First-principles data

compound; system; method; remark; result
a shorted capacitor of wurtzite Al0.67Sc0.33N (0001) between Ti-ended TiN(111) electrodes; 8 cation planes thick, ordered alloy with zigzag chains of the rarer cation, rock-salt TiN strained to fit the film, abrupt single-domain model, polarized from bottom to top, with one added H atom in the layer of cation plane 7 from the bottom, one per 55 Å², neutral cell, planes counted from the interface that the polarization points away from; r2SCAN+rVV10; "not checked against measurements; the electrode is strained by up to 5.6%"; "defect-induced band shift in cation layer 7 with respect to the Fermi level -0.68 eV; defect-induced band shift in cation layer 8 with respect to the Fermi level -0.31 eV"
gallium zinc oxide (amorphous, 5 Ga per 1 Zn); "Ga atom (bonded to 4 O; 3.52 Å from the defect) at an O vacancy (charge 0; the missing O was bonded to 3 Ga; nearest metals Ga at 1.5 Å, Ga at 1.5 Å, Ga at 2.4 Å, Ga at 2.9 Å and Ga at 3.3 Å)"; HSE06 on r2SCAN geometries; "such values missed their lab check; a learned potential made the glass"; ⁷¹Ga NMR quadrupolar coupling parameter C_Q -13.1 MHz